{"compound": "Cs4SeS4", "space_group": "#215", "method": "PBEsol+D3(BJ)", "lowest ω_opt(Γ) (< 0 if imaginary) [cm⁻¹]": 27.06}